First-principles data

[DFT (r2SCAN)] CuFeS2 (space group I-42d), (101) surface, ending in S over Fe, S and Fe, from the bulk band edges: ionization potential = 6.17 eV
[hybrid DFT (HSE06)] YInO3 (space group Pnma), (100) surface, ending in 2 O over YO, from the bulk band edges: ionization potential = 6.82 eV
[DFT (r2SCAN)] CdAl4As4Se (space group R3m), (01-120) surface, ending in CdAl4As4 over Se, from the bulk band edges: ionization potential = 5.44 eV
[DFT (r2SCAN)] Sn2Sr3O7 (space group Cmcm, #63), (111)-oriented surface, top layer O, then 2 Sr, from the bulk band edges: ionization potential = 4.86 eV
[hybrid DFT (HSE06)] C24H24Cl6Cu2N4O8 (space group P-1, #2), (001)-oriented surface, top layer H (out of CuO2H3), then C, N, H (out of CH), C (out of CCl), N, CH, C, C, C (out of CCl) and H, from the bulk band edges: ionization potential = 6.89 eV
[hybrid DFT (HSE06)] CdRb4Br6 (space group R-3c, #167), (11-20)-oriented surface, top layer 2 Rb, then 2 Br, from the bulk band edges: ionization potential = 6.31 eV
[hybrid DFT (HSE06)] Ba3Sb2O6 (space group P-1, #2), (001)-oriented surface, top layer Ba, then Sb, from the bulk band edges: ionization potential = 4.25 eV
[r²SCAN+rVV10] K2Na3SiP3 (space group Pnma), (100) surface, ending in K over Na, from the bulk band edges: ionization potential = 2.56 eV
[hybrid DFT (HSE06)] ordered SiSe0.5S1.5 (space group Cm, #8), (40-1)-oriented surface, top layer S, then Se, from the bulk band edges: ionization potential = 6.63 eV
[DFT (r2SCAN)] ZnGeAsP (space group Cc, #9), (110)-oriented surface, top layer a half-occupied layer of As, then Zn, from the bulk band edges: ionization potential = 4.78 eV
[hybrid DFT (HSE06)] Sr2PO3N (space group Pnma, #62), (001)-oriented surface, top layer Sr, then 2 O, from the bulk band edges: ionization potential = 3.94 eV
[DFT (r2SCAN)] GaZr2P3O12 (space group R-3c, #167), (10-14)-oriented surface, top layer ZrO2, then O, from the bulk band edges: ionization potential = 6.49 eV
[r²SCAN+rVV10] C16H10AgClN2O4 (space group Pc, #7), (10-2)-oriented surface, top layer H, then H and C, from the bulk band edges: ionization potential = 5.76 eV
[hybrid DFT (HSE06)] ZnHgMg2Se4 (space group I-42m, #121), (110)-oriented surface, top layer HgZnSe2, then Se, from the bulk band edges: ionization potential = 6.68 eV
[hybrid DFT (HSE06)] SrNi2P2O8 (space group P-1, #2), (01-1)-oriented surface, top layer O, then O and O, from the bulk band edges: ionization potential = 7.76 eV
[DFT (r2SCAN)] BaB12H12 (space group P31c, #159), (10-10)-oriented surface, top layer H (out of BH2), then a half-occupied layer of H, BH (out of BH2) and BH, from the bulk band edges: ionization potential = 7.92 eV
[hybrid DFT (HSE06)] cubic BaF2 (space group Fm-3m, #225), (331)-oriented surface, top layer F, then Ba, from the bulk band edges: ionization potential = 8.38 eV
[r²SCAN+rVV10] Ba3Sb2O (space group Pbam, #55), (010)-oriented surface, top layer Ba, then O, from the bulk band edges: ionization potential = 1.85 eV
[DFT (r2SCAN)] Mg2GaVN4 (space group Pmn21), (010) surface, ending in Mg2N2 over GaVN, from the bulk band edges: ionization potential = 4.86 eV
[hybrid DFT (HSE06)] VO (space group Pmmn, #59), (101)-oriented surface, top layer VO, then VO, from the bulk band edges: ionization potential = 2.59 eV
[r²SCAN+rVV10] ordered CdTe0.75Se0.25 (space group Pmm2, #25), (001)-oriented surface, top layer a half-occupied layer of Cd, then TeSe, from the bulk band edges: ionization potential = 5.37 eV
[DFT (r2SCAN)] SnBeAg2S4 (space group I-42m, #121), (103)-oriented surface, top layer S, then Sn, from the bulk band edges: ionization potential = 5.73 eV
[r²SCAN+rVV10] ordered Sn0.5Ge0.5Te (space group Pnma, #62), (001)-oriented surface, top layer Ge, then Te, from the bulk band edges: ionization potential = 4.61 eV
[hybrid DFT (HSE06)] hexagonal Al2BaO4 (space group P63, #173), (0001)-oriented surface, top layer 3 Al, then AlO3, from the bulk band edges: ionization potential = 7.31 eV
[r²SCAN+rVV10] CsSbS2 (space group P21/c, #14), (100)-oriented surface, top layer Sb, then S, from the bulk band edges: ionization potential = 4.81 eV
[DFT (r2SCAN)] SrCuTeF (space group P4/nmm), (101) surface, ending in Te over CuF, from the bulk band edges: ionization potential = 4.34 eV
[DFT (r2SCAN)] sulvanite-type Cu3TaS4 (space group P-43m), (100) surface, ending in half a plane of Cu over 2 S, from the bulk band edges: ionization potential = 4.74 eV
[DFT (r2SCAN)] SnZn2GeN4 (space group I-4, #82), (110)-oriented surface, top layer N, then ZnSn, from the bulk band edges: ionization potential = 5.75 eV
[r²SCAN+U] Ti6Ba2O13 (space group C2/m, #12), (100)-oriented surface, top layer O, then Ba, from the bulk band edges: ionization potential = 3.90 eV
[DFT (r2SCAN)] y-Y2Si2O7, (010)-oriented surface, top layer a half-occupied layer of Y, then 2 O, from the bulk band edges: ionization potential = 4.79 eV
[hybrid DFT (HSE06)] Bi2O2Te (space group I4/mmm, #139), (103)-oriented surface, top layer O, then Bi, from the bulk band edges: ionization potential = 4.44 eV
[hybrid DFT (HSE06)] BaNb2O6 (space group Pbam), (100) surface, ending in O over O and O, from the bulk band edges: ionization potential = 7.21 eV